Computed values

At the DFT (PBEsol) level, Ga substituting for Ir in IrO2 (space group Pa-3) (1 in 8) shows a substitution energy of -2.16 eV.
According to PET-OMat-S (machine-learned potential), Y$_{La}$ in cubic lanthanum hexaboride (space group Pm-3m, #221) (site fraction 1/8) has a substitution energy of 1.10 eV.
According to DFT (PBE), P substituting for As (next to 6 Zr) in HfZrAs2 (space group P-6m2) (1 in 16) has a substitution energy of -0.26 eV.
According to SevenNet-l3i5 (machine-learned potential), Sc substituting for Ca in cubic perovskite CaSnO3 (space group Pm-3m) (1 in 8) has a substitution energy of 1.52 eV.
According to PET-OMat-S (machine-learned potential), Sb substituting for Si (site 4 of 5) in Ge7Si5 (space group P3m1) (1 in 15) has a substitution energy of 0.64 eV.
At the vdW-DF-C09 level, Si$_{Al}$ in trigonal AlIn$_2$N$_3$ (space group P3m1, #156) (site fraction 1/4) (remark: doubtful: it includes the strain energy of another functional's geometry) shows a substitution energy of 1.53 eV.
At the DFT (PBEsol) level, Zr substituting for Ta in theta-TaN (space group P-6m2) (1 in 18) shows a substitution energy of -0.13 eV.
At the PET-MAD-S 1.6 (machine-learned potential) level, Pb substituting for Al in AlVC2 (space group R3m) (1 in 7) shows a substitution energy of 2.88 eV.
According to DFT (PBE), Au substituting for Ag in Ag (space group Fm-3m) (1 in 27) (remark: doubtful: it includes the strain energy of another functional's geometry) has a substitution energy of -0.14 eV.
At the DFT (r2SCAN) level, Ge$_{C}$ (site 2 of 2) in monoclinic SnC$_3$O$_8$ (space group C2, #5) (site fraction 1/6) (remark: doubtful: it includes the strain energy of another functional's geometry) shows a substitution energy of -2.71 eV.
According to PET-MAD-S 1.6 (machine-learned potential), Ge$_{C}$ in rhombohedral MoTaCN (space group R3m, #160) (site fraction 1/7) has a substitution energy of 2.44 eV.
According to DFT-LDA, Sb$_{Ge}$ (site 2 of 6) in trigonal PbSi$_5$Ge$_6$ (space group P3m1, #156) (site fraction 1/18) (remark: doubtful: it includes the strain energy of another functional's geometry) has a substitution energy of 0.87 eV.
At the PET-OMat-S (machine-learned potential) level, In substituting for Zn (site 1 of 4) in MgBeZn4Se6 (space group P3m1) (1 in 12) shows a substitution energy of 1.10 eV.
At the vdW-DF2 level, Se$_{Te}$ (next to 2 Pb and 4 Sn) in tetragonal SnPbTe$_2$ (space group P4/mmm, #123) (site fraction 1/16) (remark: doubtful: it includes the strain energy of another functional's geometry) shows a substitution energy of -0.34 eV.
According to rev-vdW-DF2, As$_{S}$ (next to 3 Zr) in trigonal ZrHfS$_4$ (space group P-3m1, #164) (site fraction 1/16) has a substitution energy of 2.73 eV.
At the PET-MAD-S 1.6 (machine-learned potential) level, vanadium replacing hafnium in trigonal TiZrHfN$_3$ (space group P3m1, #156) (site fraction 1/4) shows a substitution energy of 1.65 eV.
According to DFT (PBEsol), O substituting for N (site 4 of 4) in Sn3N4 (space group P31c) (1 in 16) has a substitution energy of -2.47 eV.
According to DFT (PBEsol), Hf$_{Ti}$ (site 2 of 2) in monoclinic Ti$_3$ZrSi$_8$ (space group Cm, #8) (site fraction 1/6) has a substitution energy of 0.12 eV.
According to SevenNet-0 (machine-learned potential), Pt$_{Ni}$ in trigonal NiPdCoSi$_6$ (space group P3m1, #156) (site fraction 1/4) has a substitution energy of -0.04 eV.
At the DFT (PBEsol) level, Si$_{Al}$ in trigonal AlInCu$_2$O$_4$ (space group P-3m1, #164) (site fraction 1/4) (remark: doubtful: it includes the strain energy of another functional's geometry) shows a substitution energy of 2.83 eV.
At the PET-OMAD-S (machine-learned potential) level, Mg substituting for In (next to 1 P and 3 Sb) in In2PSb (space group R3m) (1 in 14) shows a substitution energy of -0.03 eV.
At the DFT (r2SCAN) level, Mn$_{Cd}$ (next to 4 S) in orthorhombic Cd$_4$S$_3$Se (space group Pmm2, #25) (site fraction 1/16) shows a substitution energy of -0.56 eV.
According to PET-OMAD-S (machine-learned potential), Na substituting for Sr in Li2Sr (space group Fd-3m) (1 in 16) has a substitution energy of 0.10 eV.
At the rSCAN level, Sn$_{In}$ (site 1 of 5) in trigonal AlIn$_5$N$_6$ (space group P3m1, #156) (site fraction 1/15) (remark: doubtful: it includes the strain energy of another functional's geometry) shows a substitution energy of 0.47 eV.